First-principles data

Compound & Space group & System & Functional & Remark & Result \\
\hline
Ra2ScPtO6 & Fm-3m & neutral O interstitial, 40-atom cell, from the pure elements & LDA & doubtful: it includes the strain energy of another functional's geometry & formation energy 2.97 eV \\
1T-SiTe2 & P-3m1 & Pd substituting for Si, 1 in 9 & OFR2 & doubtful: it includes the strain energy of another functional's geometry & substitution energy -1.42 eV \\
Ni$_4$AgAuSn$_8$ intermetallic & C2/m, monoclinic & - & PBEsol & - & formation energy -0.24 eV per atom \\
tantalum rhenium sulfide (TaReS$_4$) & P$\bar{1}$, triclinic & - & optB88-vdW & - & density of states within about 0.4 eV of the Fermi level 0.333 states/eV per atom \\